Calculated properties

Compound  Symmetry  Case  Method  Remark  Result
single W adatom on a (1×1) W monolayer on Ta(110)  -  -  PBEsol  not checked against measurements; the added element's arrangement is assumed  activation energy for adatom hopping along the easiest direction 1.208 eV
a-Al2O3 (7.2 OH/nm²)  -  reaction OH* + PhSH → SPh* + H2O (PhSH = benzenethiol), 1.11 nm² cell  r²SCAN+rVV10  one patch of a glass that a learned potential made; the slab has a lower form  dTS(H–O) of the bond formed in the reaction 1.04 angstrom; dTS(Al–S) of the bond formed in the reaction 2.94 angstrom; dTS(S–H) of the bond cleaved in the reaction 1.95 angstrom; dTS(Al–O) of the bond cleaved in the reaction 1.88 angstrom; lower bound on ν_imag of the transition state 130 cm⁻¹; zero-point energy correction to the transition-state energy relative to the separated reactants 0.11 eV
O⁻ formation from gaseous ClO3 by electron-induced ion-pair dissociation, leaving ClO2⁺  -  -  B2GP-PLYP-D3(BJ)//ωB97X-D3(BJ)  not checked against measurements  thermochemical threshold at 0 K 10.46 eV
c-Si  -  arsenic interstitial, net spin 1 μB at charge 0 and 0 μB at charge -1  HISS  one vibration describes it poorly; such values missed their lab check  Huang–Rhys factor in charge state 0, starting from the geometry of charge state -1 15; effective vibrational quantum ħΩ at charge 0 along the generalized coordinate Q between charge states 0 and -1 11 meV; Huang–Rhys factor in charge state -1, starting from the geometry of charge state 0 12; effective vibrational quantum ħΩ at charge -1 along the generalized coordinate Q between charge states 0 and -1 10 meV; emission bandwidth at 0 K for hole capture by a center of charge -1 0.02 eV
Bi-doped Si3Ge (P-4m2, 1.5×10²¹ cm⁻³, 12.5% of Ge sites substituted)  -  ordered alloy, periodic array of neutral dopants, at the undoped r2SCAN lattice, no spin-orbit coupling  LAK on r²SCAN geometries  not checked against measurements  Ω_cell × rms electron–dopant matrix element Mkk′ for k and k′ 1.14 Å⁻¹ apart at 0.20 eV from the band edge 120 eV Å³
AuAl  P21/m, #11  gold antisite on the aluminum site, the 2e Al site whose nearest neighbor is Au at 2.61 Å, cell with β = 92°  r²SCAN  -  point-defect relaxation volume from a 240-site supercell calculation 3.2 Å³; d_min(defect–Al) 2.77 angstrom; off-center displacement of the Au defect atom 0.07 angstrom; Bader charge of the Au defect atom -0.49 e
a perfect crystal of fcc Cu  -  pulled normal to (113) at 0 K with the lateral lattice held and no shear, in its smallest cell, which allows no slip, tension positive  PBEsol  -  σn at ε = 0% 0.1 GPa; σn at ε = 3% 6.3 GPa; σn at ε = 6% 11.1 GPa; σn at ε = 9% 15.0 GPa; σn at ε = 12% 18.1 GPa; σn at ε = 15% 20.4 GPa
bare tungsten(110)  -  reaction [C2H5O]* + Hf(NMe2)4 → NMe2* + [C2H5O]Hf(NMe2)3 (Hf(NMe2)4 = tetrakis(dimethylamido)hafnium) at a full inhibitor layer of ethanol (bound by EtOH → C2H5O* + ½ H2; 6.7 per nm²), less one molecule per cell,, 1.48 nm² cell  rev-vdW-DF2//r²SCAN+rVV10  not checked against measurements; from a constrained structure, not a true saddle; the reference layer relaxed to a lower form  transition-state energy relative to the separated reactants 3.14 eV
amorphous indium zinc oxide (In:Zn = 5:1 in atomic ratio) with interstitial chlorine  -  at a site where it rests at charge -1 as a chloride ion, with Cl bonded to In at 2.45 Å, In at 2.56 Å, Fermi level at the conduction band minimum, against ½Cl2  HSE06  a learned potential made the glass; not checked against measurements; one site in one model  energy required to form the defect in charge state -1 -0.27 eV
gas-phase dissociative electron attachment e⁻ + GeH(vinyl) → Ge(vinyl)⁻ + H  -  -  CCSD(T)//ωB97X-D3(BJ)  not checked against measurements  thermochemical threshold at 0 K 1.88 eV
YAl2Si2  P-3m1, #164  r2SCAN structure  PBEsol + Boltzmann transport with a constant relaxation time  the same calculation in r2SCAN missed its lab check on Hall coefficients for a constant mean free path; so anisotropic that a polycrystal's value can lie far from the mean  ordinary RH (B ∥ a, B → 0, 295 K) -1.81 ×10⁻¹⁰ m³/C; low-field ordinary Hall coeff. (295 K, B ∥ c, n-type negative) -1.90 ×10⁻¹⁰ m³/C; ordinary Hall effect (OHE) coefficient averaged over orientations at 295 K (weak field, negative for electrons) -1.84 ×10⁻¹⁰ m³/C
ClF3 adsorbed on amorphous SiO2 with 4.1 OH per nm²  -  coverage 0.69 per nm², intact  r²SCAN+rVV10  one small patch, and a learned potential made the glass; the surface is metastable, as it has a lower form  min. d(H···F), H-bond with surface O-H as the donor 1.77 angstrom; largest-magnitude change in Cl-F bond length on adsorption (signed) 0.084 angstrom